- α-cristobalite SiO2(101) with 4.9 single silanols per nm², band of the Hf-Cl stretch of Cl bonded to Hf (the higher in wavenumber of 2 such; one mode per cell) at the reacting site after the step O-HfCl3* + N2H4 → O-HfCl2(NHNH2)* + HCl (earlier: HfCl4 binds at O-H and loses Cl as HCl), 1.6 nm² cell: DFT (PBEsol) (remark: not checked against measurements; another conformer than in r2SCAN+rVV10; the product may have lower forms; less sure, as it couples to atoms that were held; rough, from few k-points) infrared intensity (per cell, summed over both in-plane directions) 220 km/mol
- baddeleyite-type HfO$_2$, substitutional barium impurity at the hafnium site paired with a substitutional sulfur impurity at the oxygen site, charge -1, spin 1/2, on the O site with 3 Hf at a mean 2.08 Å, about C1 symmetry, nucleus: Hf with 6 O at 2.00 to 2.22 Å and 1 S at 2.51 Å, 2.51 Å from the atom with the most spin: HSE06 hybrid DFT (remark: this charge is never the stable one; the isotropic part lacks core polarization) principal ¹⁷⁷Hf hyperfine value (smallest in size) -7.45 MHz, principal ¹⁷⁷Hf hyperfine value (middle in size) -9.32 MHz, principal ¹⁷⁷Hf hyperfine value (largest in size) -10.4 MHz